Calculated properties

formula	case	functional	remark	mean energy of the In s level in the conduction band (above the valence band edge) [eV]	bottom of the In s level in the conduction band (above the valence band edge) [eV]	top of the In s level in the conduction band (above the valence band edge) [eV]	filling of the In s level in the conduction band [%]	share on In of the In s level in the conduction band [%]
In:CdSe in the wurtzite (P6₃mc) phase at [In] = 1.1×10²¹ cm⁻³ (6.25% of the Cd sites)	periodically arranged neutral impurities, cell dimensions from r2SCAN+rVV10 for the undoped crystal, no spin-orbit interaction	r2SCAN	not checked against measurements	2.39	1.86	2.70	25	36